r2SCAN+rVV10 predicts that cubic TaIr3(110)/rhombohedral La2GeI2(0001) (remark: this method failed a lab check: work of separation) has a work of separation of 0.94 J/m². r2SCAN with HSE06 band edges predicts that a film of Ru2B3 on AlGaN2(0001) (remark: this method failed its lab check) has an electron barrier of 2.19 eV and a hole barrier of 1.99 eV. r2SCAN+rVV10 gives W(100)/GaTe monolayer (remark: the sheet didn't stay whole) a unrelaxed work of separation of 4.131 J/m², a spacing of 2.051 Å, a work function of the contact of 4.217 eV and a change of vacuum level on adding the sheet of 0.536 eV. HSE06 with spin–orbit coupling gives the MgSeTe (Te content 25%)/CdSSe (Se content 87.5%) interface on GaSb(001) an electron barrier from the first layer into the second of -1.284 eV, a hole barrier from the first layer into the second of -0.196 eV, a computed first layer's gap of 2.912 eV and a computed second layer's gap of 1.432 eV. r2SCAN+rVV10 with HSE06 band edges gives Ti(11-20)/MoS2 monolayer (remark: the sheet didn't stay whole; this method failed a lab check: a barrier's change between two contacts, against spectra) an electron barrier of 1.151 eV and a hole barrier of 0.926 eV. r2SCAN+rVV10 predicts that the 2D heterostructure PbI2/WSi2N4 has a binding energy of 13.24 meV/Å², a spacing of 3.519 Å and an interface dipole of 0.056 eV. r²SCAN gives a film of ZrNi2Ga on CdSe(10-10) an interface energy of -0.27 J/m². r²SCAN predicts that a film of AuSn on GaN(0001) has an interface energy of 1.29 J/m². r2SCAN+rVV10 with HSE06 band edges predicts that the cubic Laves phase MgCu2(100)/tetragonal Ca4As2O(001) interface (remark: this method failed a lab check: a barrier's change between two metals on one substrate) has an electron barrier of 0.60 eV and a hole barrier of 1.26 eV. r2SCAN with hybrid band edges predicts that the La0.6B0.4O1.5/GaN interface (remark: a learned potential made the glass) has a hole barrier of 0.874 eV. r2SCAN+rVV10 with HSE06 band edges gives the TaN(10-11) [P-62m]/tetragonal BaSe3(001) interface (remark: this method failed a lab check: a barrier's change between two metals on one substrate) an electron barrier of 0.75 eV and a hole barrier of 1.11 eV. r2SCAN+rVV10 gives tetragonal FePt(001)/cubic TaC(100) a work of separation of 3.43 J/m², a shortest distance across of 1.96 Å and a contact potential of 0.70 eV. r2SCAN+rVV10 with HSE06 band edges gives cubic FeSi(110)/cubic La2Hf2O7(110) a valence offset (film less substrate) of 2.92 eV and a conduction offset (film less substrate) of -1.53 eV. r²SCAN gives a film of LaCu2 on InGaAs2(110) an interface energy of -1.09 J/m². r2SCAN+rVV10 predicts that the interface between Ag(111) and BaO(001) (rock salt structure) (remark: this method failed a lab check: a work of adhesion's change between two substrates) has a work of separation of 0.65 J/m², a work of adhesion (at most twice the metal's surface energy) of 0.65 J/m² and a contact angle of 119 degrees. r2SCAN+rVV10 predicts that CuAu-I-type MnPt(101)/rhombohedral ZnPtF6(01-12) has a shortest distance across of 1.82 Å and an interface dipole of -3.14 eV. r²SCAN predicts that a film of HfRh on InAs(100) has an interface energy of 0.48 J/m². r2SCAN+rVV10 with HSE06 band edges predicts that Fm-3m TiN(100) on P63/mmc InSe(0001) (remark: this method failed a lab check: a barrier's change between two metals on one substrate) has an electron barrier of -0.50 eV and a hole barrier of 1.62 eV. r2SCAN+rVV10 with HSE06 band edges gives the monoclinic MoO2(10-1)/cubic AlAs(110) interface (remark: this method failed a lab check: a barrier's change between two metals on one substrate) an electron barrier of 1.29 eV and a hole barrier of 0.69 eV. r2SCAN+rVV10 predicts that R-3m Y2C(0001) on Pnma CaSc2O4(100) (remark: this method failed a lab check: work of separation) has a work of separation of 0.78 J/m². r2SCAN+rVV10 with HSE06 band edges gives Fd-3m CoCr2O4(100) on P4/nmm LaCuOS(001) a valence offset (film less substrate) of -1.08 eV and a conduction offset (film less substrate) of -0.08 eV. r2SCAN+rVV10 gives Pnma YScO3(100) on F-43m AlP(110) a work of separation of 1.99 J/m², a shortest distance across of 1.79 Å and an interface dipole of -1.28 eV. r2SCAN+rVV10 gives tetragonal Sn(110)/α-SeO2(100) (remark: this method failed a lab check: work of separation) a work of separation of 0.73 J/m². r2SCAN+rVV10 predicts that orthorhombic PtSi(100)/orthorhombic MoO3(100) has a shortest distance across of 1.60 Å and an interface dipole of -1.47 eV. r2SCAN+rVV10 predicts that hexagonal AlB2(10-11)/tetragonal AgLaOS(102) has a shortest distance across of 1.55 Å and an interface dipole of 1.32 eV. r2SCAN+rVV10 predicts that P4/mmm TaRu(101) on Fm-3m ZrO2(111) (remark: this method failed a lab check: work of separation) has a work of separation of 2.35 J/m². r2SCAN+rVV10 gives cubic ZrRh3(111)/hexagonal MoTe2(0001) a shortest distance across of 2.61 Å and an interface dipole of 0.24 eV. r2SCAN+rVV10 predicts that the interface between Bi(0001) and MoN(10−10) (δ-MoN structure) has a work of separation of 0.70 J/m², a work of adhesion (at most twice the metal's surface energy) of 0.62 J/m², a contact angle of 0 degrees and a spacing of 2.22 Å. r2SCAN+rVV10 predicts that the interface between Ir(111) and LaScO3(010) (orthorhombic perovskite structure) has a spacing of 2.06 Å. r2SCAN+rVV10 with HSE06 band edges gives chalcopyrite MgGeP2(001)/cubic CdS(100) (remark: not checked against measurements) a valence offset (film less substrate) of 0.43 eV and a conduction offset (film less substrate) of 0.41 eV. r2SCAN+rVV10 predicts that trigonal CaCd2Sb2(0001)/InSe(0001) [P63/mmc] has a work of separation of 0.32 J/m², a shortest distance across of 3.19 Å and an interface dipole of -0.05 eV. r²SCAN gives crystalline TaTiN2 on amorphous ZrO2 (remark: a learned potential made the glass; this method failed its lab check) an effective work function of 3.762 eV.